Crystal & Space group & Method & abs(C$_Q$) for As [MHz] & max. NQR freq. (As) [MHz] \\
\hline
Nb$_5$AlAs$_2$ & I4/mcm & DFT-r2SCAN & 82.7 & 42.8 \\